Calculated properties

crystal  case  theory  remark  screening component of the substrate-referenced oxygen 1s binding-energy shift [eV]
hydroxylated wurtzite ZnO(0001) (5.6 bridging OH/nm²)  surface O atom (bonded to H and 2 Zn; donating an H bond to O; 0.2 Å above the adsorbate-free surface's top heavy atom) beside the adsorbed product of the step O-ZnEt* + H2O2 → O-Zn(OEt)* + H2O (earlier: ZnEt2 binds at O-H and loses Et as C2H6), adsorbate coverage of 0.92 per nm²  r2SCAN ΔSCF on r2SCAN+rVV10 geometries  its lab check passed, but had no case like this; the slab has an unscreened polarization field; the product may have lower forms  0.73